BaBOF3 [P2_1/c]; r2SCAN; high-frequency dielectric constant ε_∞ 2.42; ionic part of the relative permittivity 6.42; RI 1.56; n_max − n_min 0.018; reflectivity below the band gap 0.047; electronic polarizability α_e 5.96 Å³ per formula unit
SmCuPb [P6_3mc], conduction-band electrons; HSE06; Seebeck coefficient at 300 K and a carrier concentration of 1e+18 cm⁻³ -13 uV/K; Seebeck coefficient at 300 K and a carrier concentration of 1e+19 cm⁻³ -13 uV/K; Seebeck coefficient at 300 K and a carrier concentration of 1e+20 cm⁻³ -13 uV/K; Seebeck coefficient at 300 K and a carrier concentration of 1e+21 cm⁻³ -14 uV/K
TiFeRuGe [F-43m]; r2SCAN; frequency of the strongest IR mode 267 1/cm; IR intensity of the most intense mode 3041 km/mol; total IR intensity 4992 km/mol; largest ω_LO among the polar modes 350 1/cm
TbH2Br [R-3m]; r2SCAN+rVV10; average vibrational frequency of the terbium atoms 125 1/cm; average vibrational frequency of the hydrogen atoms 1012 1/cm; average vibrational frequency of the bromine atoms 126 1/cm
Mg3Si4O10(O2) [Cc]; r2SCAN; Kurtz–Perry effective second-harmonic generation coefficient d_KP 0.01 pm/V; largest nonlinear optical coefficient d with fundamental and second harmonic polarised in the same direction 0.01 pm/V; Miller's delta 0.003 pm/V
terlinguaite (Hg2OCl), conduction-band electrons; r2SCAN+SOC; peak thermoelectric power factor per relaxation time at 300 K 19 ×10¹⁰ W/(m K² s); peak thermoelectric power factor per relaxation time at 600 K 36 ×10¹⁰ W/(m K² s); peak thermoelectric power factor per relaxation time at 900 K 46 ×10¹⁰ W/(m K² s)
Sc4Ir7Ge6 [Im-3m]; r2SCAN; average linear thermal expansion coefficient at 300 K 8.5 10⁻⁶/K; average linear thermal expansion coefficient between 300 and 1000 K 8.9 10⁻⁶/K; fully quasi-harmonic thermal expansion coefficient at 300 K 8.9 10⁻⁶/K; average Gruneisen parameter at 300 K 1.97; rate of pressure rise with temperature at constant volume at 300 K 4.9 MPa/K; zero-point lattice expansion ΔV/V 0.32 % of volume
Ga3VO7 [R3m], holes; HSE06+SOC; Seebeck coefficient at 600 K and a carrier concentration of 1e+18 cm⁻³ 776 uV/K; Seebeck coefficient at 600 K and a carrier concentration of 1e+19 cm⁻³ 578 uV/K; Seebeck coefficient at 600 K and a carrier concentration of 1e+20 cm⁻³ 380 uV/K; Seebeck coefficient at 600 K and a carrier concentration of 1e+21 cm⁻³ 191 uV/K
Ba2Sr2Fe4O11 [Cmmm], temperature: 300 K; r2SCAN+U (remark: metallic, and in good metals electrons carry most of the heat; the lattice part leaves out scattering by electrons, so may be too high); lattice contribution to the thermal conductivity 3.8 W/(m K); isotopically pure κ_ph 3.8 W/(m K); phonon thermal conductivity κ_ph in grains of size 100 nm 2.8 W/(m K); phonon thermal diffusivity D_ph 1.4 mm²/s; C_V/V 2.73 MJ/(m³ K); heat-capacity-weighted mean anharmonic linewidth relative to frequency (%) 3.1
Cu2SiO3 [Imm2]; HSE06; high-frequency dielectric constant ε_∞ 3.96; RI 1.99; n_max − n_min 0.126; reflectivity below the band gap 0.110; electronic polarizability α_e 7.87 Å³ per formula unit
Hg2SnSiP4 [I-4]; r2SCAN+SOC (remark: The undoped crystal's own electrons and holes change the coefficient by 10 μV/K or more up to 10¹⁸ per cm³ at 900 K, and the second set's often at heavier doping and lower temperature too. Those values hang on the gap, and on giving electrons and holes the same relaxation time. r2SCAN usually makes a gap too narrow. HSE06 gives these bands a gap of 1.17 eV); thermopower S (undoped, T = 600 K) -440 uV/K; thermopower S (undoped, T = 900 K) -288 uV/K
MnHfSnO6 [P4_2nm]; r2SCAN+U and HSE06; highest longitudinal piezoelectric constant e 0.13 C/m²; maximum longitudinal piezoelectric strain coefficient 0.6 pC/N; largest shear piezoelectric strain coefficient 0.9 pC/N; hydrostatic d coefficient magnitude 0.3 pC/N; max. longitudinal piezo voltage constant g 3.8 mV m/N; max. coupling kt² 0.0 %